* amorphous Ga-Zn oxide (Ga:Zn = 1:2), nearest metal to an H on metal at an O vacancy holding two H (charge +2): LAK ΔSCF on r2SCAN geometries (remark: not checked against measurements; a learned potential made the glass) dispersion (1 s.d.) of gallium 2p core-level shifts among the 4 such sites occupied by gallium 0.45 eV